Ti2Sn3O10 [P-421m]; r2SCAN; mass density: 5.93 g cm⁻³; formation energy with respect to competing phases: 23 meV/atom; crystal binding energy relative to isolated atoms: 5.60 eV atom⁻¹
WSrN3 [P1]; r2SCAN; magnetic moment per atom: 0.00 μB/atom
Sc5O5N [C2/m]; PBEsol; room-temperature resistivity: 17.8 micro-ohm cm
KLiTe [P4/nmm], temperature: 300, mass of: Li, mass: 24.3; Boltzmann equation in r²SCAN, with Li's mass set to 24.3; wave-like tunneling fraction of the lattice thermal conductivity at 300 K from the Boltzmann transport equation in r2SCAN with the mass of one element altered: 4.59 %; four-phonon scattering fraction for heat-carrying modes at 300 K from the Boltzmann transport equation with r2SCAN and an altered atomic mass for one element: 9.8 %; phonon mean free path at 50% cumulative lattice thermal conductivity at 300 K (BTE, r2SCAN, one element's mass changed): 15.4 nm; lattice thermal conductivity along the a axis at 300 K from the Boltzmann transport equation in r2SCAN with the atomic mass of one element changed: 1.95 W m⁻¹ K⁻¹; κ_l,b (300 K, BTE, r2SCAN, mass substitution on one element): 1.95 W m⁻¹ K⁻¹; c-axis lattice thermal conductivity at 300 K from the Boltzmann transport equation in r2SCAN with the atomic mass of one element altered: 1.13 W m⁻¹ K⁻¹
GaLaSe2(11-1) slab [Pm]; r2SCAN; surface energy: 0.56 J/m²
Al7Cu2Y3(10-11) slab [R-3m]; r2SCAN; work function Φ: 3.28 eV
NbTmBa2O6 [Fm-3m]; the free ion's multiplets; μ_eff (free f ion, 300 K): 7.6 μ_B
Ag2RbTe2 [P21/m]; r²SCAN+rVV10; V/N: 28.5 A^3/atom
Ti2In3FeO10 [P21]; HSE06, on the structure from r²SCAN+U; ε_inf: 5.04
ZnMgSiTe4 [I-4]; at 0 K, r²SCAN; maximum r_ij^S: 5.68 pm/V; max. n³r^S: 116.5 pm/V; n³r^S/ε in the optimum orientation (ε ∥ applied field): 11.90 pm/V
MoW3Se8 [P-6m2]; r²SCAN+rVV10; V/N: 20.7 A^3/atom
Co3Se8 [R-3]; r2SCAN; V/N: 18.1 A^3/atom
kochkarite (Bi4PbTe7); strained cells' levels (r²SCAN, without spin-orbit coupling); DP constant for holes: 4.8 eV
SnGa3Ba2 [P3m1], spin-orbit: if heavy; the bands' velocities (r²SCAN, with PBEsol's spin-orbit correction); Drude plasma energy at the r2SCAN level, with any correction for the spin-orbit interaction: 2.16 eV
Zn2MgO3(110) slab [Cmc21]; r2SCAN; surface energy: 1.27 J/m²
Sn3Sr5 [P63/mcm]; r2SCAN; enthalpy of formation: -0.69 eV atom⁻¹